1. Bi5SbTe6 (P3m1), neutral Te vacancy (site 6 of 6), 36-atom cell, from the pure elements: PBE+D3(BJ) (remark: doubtful) E_form 2.08 eV
2. Y2PCl3 (P4/mmm, tetragonal), point defect S_P, substitution level 1/4: r2SCAN energy of substitution -2.25 eV
3. Bi3SbTe6 (Cm, monoclinic), freestanding sheet, number of layers: 3: rVV10 cleavage energy E_cl 0.42 J m-2
4. Al3Ni2 (R-3m), (0001) surface, 9.9 Å film: PBE electron work function 4.28 eV
5. Cd2PI (P3m1), (11-20) surface, 10.9 Å film: PBE calculated band-gap energy 1.00 eV
6. Sn3Ge (P3m1), (11-20) surface, 6.8 Å film, hydrogen-capped: PBE calculated lowest direct bandgap 1.181 eV
7. lithium gallate(110) surface (P4/mmm, tetragonal), film thickness 6.4 Å: HSE06@PBE ionisation energy 6.95 eV
8. CuAsN2(110) surface (I-42d, tetragonal), film thickness 8.0 Å: SCAN calculated band-gap energy 0.00 eV
9. SnSi2O6 (C2, monoclinic): PBEsol atomic volume 14.2 Å³/atom
10. TiNbGe4 (F222): MACE-MPA-0 (machine-learned potential) bulk modulus B_0 156 GPa
11. TiZrGeSi3 (C2, monoclinic): PET-MAD-S 1.6 (machine-learned potential) bulk modulus B_0 117 GPa
12. wurtzite magnesium telluride(10-10) surface, film thickness 4.0 Å: HSE06@PBE ionisation energy 6.32 eV
13. Al2NiMn (P4/mmm, tetragonal), point defect Mn_Ni (q = 0), supercell of 32 atoms: PBEsol average outward displacement of the defect's nearest neighbors 0.037 Å, displacement d_max of the most displaced host atom 0.038 Å
14. Al3Cu2 (P-3m1, trigonal): PBEsol DOS within ~0.4 eV of E_F 0.285 states/eV per atom
15. Al3GaN4(11-20) surface (P3m1, trigonal), film thickness 6.3 Å: PBEsol nearest-neighbor distance averaged over all atoms 1.834 Å, height difference between the highest and lowest nuclei in the film 4.841 Å, shortest interatomic contact 1.786 Å
16. Ga2NP (P3m1, trigonal), point defect Ge_P, substitution level 1/9: PBEsol energy of substitution 1.52 eV
17. titanium dioxide(B), (001) surface, film thickness 12.5 Å: PBEsol specific surface energy 0.56 J m-2 [expt.: TiO2 (rutile, P42/mnm): mean surface energy = 2.2 J/m² (calorimetry)]
18. AlSb (F-43m), (110) surface, 8.8 Å film: PBEsol ionisation energy 4.91 eV [expt.: ionisation energy = 5.22 eV (single crystal, (110) face, 2e+17 carriers per cm³, 300 K, p-type, photoemission threshold)]
19. Ir3Y5 (P4/ncc, tetragonal), point defect Zr_Y (10-fold site), substitution level 1/20: PET-MAD-S 1.6 (machine-learned potential) energy of substitution -0.16 eV
20. Al3CuCo(11-20) surface (P3m1, trigonal), film thickness 8.1 Å: LDA (remark: doubtful: it includes the strain energy of another functional's geometry) specific surface energy 1.86 J m-2
21. BiSb3Te6 (Cm, monoclinic), freestanding sheet, 1L nanosheet: HSEsol ionisation energy 5.35 eV
22. GaInSeTe (R3m, rhombohedral): PBE+D3 atomic volume 30.6 Å³/atom
23. β1-ZnNi(110) surface, film thickness 9.4 Å: PBEsol DOS within ~0.2 eV of E_F 0.384 states/eV per atom
24. Al3AsSb2(010) surface (Imm2, orthorhombic), film thickness 19.1 Å: HSE06 conduction band minimum below the vacuum level 4.04 eV
25. vanadium dioxide(010) surface (Pnma, orthorhombic), film thickness 7.6 Å: PBEsol electron work function 4.72 eV [expt.: VO2 (P21/c): work function = 4.81 eV]
26. Ta2TiC3 (P-3m1), (10-10) surface, 5.4 Å film: PET-MAD-S 1.6 (machine-learned potential) specific surface energy 3.97 J m-2
27. Al2PAs (R3m), (11-20) surface, 11.9 Å film: LDA (remark: doubtful: it includes the strain energy of another functional's geometry) specific surface energy 0.96 J m-2
28. AlGa3SeS3 (P3m1): PBE+D3(BJ) atomic volume 22.5 Å³/atom
29. HfSiC2 (P63mc, hexagonal): PBEsol wavenumber of the lowest-lying optical phonon at the Brillouin zone centre (negative if imaginary) 45.76 cm^-1
30. HfPtS2Se2 (Pm): GLLB-SC harmonic mean of the directional hole effective masses 1.012 m_e
31. silver diphosphide(001) surface (P21/c, monoclinic), film thickness 10.9 Å: PBE+D3 conduction band minimum below the vacuum level 5.11 eV
32. SnGe(010) surface (Imm2, orthorhombic), 7.2 Å film with H-terminated surfaces: PBEsol ionisation energy 4.52 eV